DFT results

At the rev-vdW-DF2 level, antimony trihydride (SbH₃) in #40 shows a mass density of 2.829 g/cm^3, a nearest-neighbor distance averaged over all atoms of 1.738 angstrom, a c of 5.462 angstrom and an average distance from the H site to the atoms in its nearest-neighbour shell of 1.738 angstrom.
According to DFT-r2SCAN, Ca2ScSbO6 in P4/mmm has a mass density of 4.456 g/cm^3, a nearest-neighbor distance averaged over all atoms of 2.097 angstrom, a lattice constant a of 3.996 angstrom, a c of 8.000 angstrom and a ⟨d⟩ from the Sb site to its 6 NNs of 1.969 angstrom.
At the r²SCAN+D3(BJ) level, Pb4H6Cl10Si4 in P-1 (at 3 GPa) shows a mass density of 4.377 g/cm^3, a nearest-neighbor distance averaged over all atoms of 1.932 angstrom, a d_min(Cl–first shell) of 2.035 angstrom, a longest Cl–neighbour distance in the first coordination sphere of 2.104 angstrom and a ΔV/V of -19.79 %.
According to DFT-HSE06, Al5PAs3Sb in C2 (C2 order with 50% unlike pairs) has a mass density of 3.609 g/cm^3, a nearest-neighbor distance averaged over all atoms of 2.461 angstrom, a lattice constant a of 5.738 angstrom, a unit cell dimension b of 28.64 angstrom, a c of 5.738 angstrom and a β (conventional cell) of 90.01 deg.
According to r²SCAN+rVV10, CdSrSCl₂ in #10 has a mass density of 3.893 g/cm^3, a nearest-neighbor distance averaged over all atoms of 2.733 angstrom, a lattice constant a of 7.069 angstrom, a unit cell dimension b of 4.057 angstrom, a c of 9.397 angstrom and a β (conventional cell) of 106.4 deg.
At the DFT-r2SCAN level, PtV2Ge4 in R-3m shows a mass density of 8.162 g/cm^3, a nearest-neighbor distance averaged over all atoms of 2.551 angstrom, a lattice constant a of 3.751 angstrom, a c of 29.43 angstrom and a ⟨d⟩ from the V site to its 8 NNs of 2.659 angstrom.
At the DFT-PBEsol level, In₂MnBa₂O₆ in #166 shows a mass density of 6.018 g/cm^3, a nearest-neighbor distance averaged over all atoms of 2.076 angstrom, a lattice constant a of 6.126 angstrom, a c of 16.69 angstrom and a ⟨d⟩ from the In site to its 3 NNs of 2.061 angstrom.
At the DFT-PBEsol level, Ru₃ZrGe₂Si₂ in #6 shows a mass density of 8.474 g/cm^3, a nearest-neighbor distance averaged over all atoms of 2.470 angstrom, a lattice constant a of 4.771 angstrom, a unit cell dimension b of 4.168 angstrom, a c of 5.929 angstrom and a β (conventional cell) of 97.91 deg.
At the DFT-HSE06 level, PbLa₂SrO₆ in #148 shows a mass density of 6.672 g/cm^3, a nearest-neighbor distance averaged over all atoms of 2.244 angstrom, a lattice constant a of 6.193 angstrom, a c of 15.03 angstrom and a ⟨d⟩ from the Sr site to its 6 NNs of 2.488 angstrom.
At the DFT-PBEsol level, ZrCuLa₃S₇ in #173 shows a mass density of 4.809 g/cm^3, a nearest-neighbor distance averaged over all atoms of 2.443 angstrom, a lattice constant a of 9.979 angstrom, a c of 6.373 angstrom and a ⟨d⟩ from the Zr site to its 4 NNs of 2.398 angstrom.
At the DFT-r2SCAN level, Al₂PtRu in #63 shows a mass density of 10.70 g/cm^3 and a nearest-neighbor distance averaged over all atoms of 2.576 angstrom.
At the HSE06+D3 level, alpha-nitrogen (N) (starting from the P213 structure) shows a mass density of 1.091 g/cm^3, a nearest-neighbor distance averaged over all atoms of 1.102 angstrom and a minimum nearest-neighbour distance for N of 1.102 angstrom. Measurements on it find a density of 1.03 g/cm³ (solid, corrected to 0 K).
According to DFT-PBEsol, AgZr₄Hf in #123 has a mass density of 8.525 g/cm^3, a nearest-neighbor distance averaged over all atoms of 3.060 angstrom, a lattice constant a of 3.137 angstrom, a c of 12.89 angstrom and a ⟨d⟩ from the Ag site to its 12 NNs of 3.043 angstrom.
At the DFT-HSE06 level, strontium orthoplumbate (Sr₂PbO₄) in #139 shows a mass density of 6.563 g/cm^3, a nearest-neighbor distance averaged over all atoms of 2.188 angstrom, a lattice constant a of 4.233 angstrom, a c of 12.61 angstrom and a ⟨d⟩ from the Pb site to its 6 NNs of 2.120 angstrom.
According to DFT-r2SCAN, Ba₂SiGeTe₆ in #2 (P1̄ chemical order, 100% hetero-pairs) has a mass density of 4.971 g/cm^3, a nearest-neighbor distance averaged over all atoms of 2.735 angstrom, a lattice constant a of 9.692 angstrom, a unit cell dimension b of 9.820 angstrom and a c of 10.14 angstrom.
At the DFT-r2SCAN level, LaSrN in #129 shows a mass density of 4.342 g/cm^3, a nearest-neighbor distance averaged over all atoms of 2.900 angstrom, a lattice constant a of 4.589 angstrom, a c of 8.734 angstrom and a ⟨d⟩ from the Sr site to its 9 NNs of 3.865 angstrom.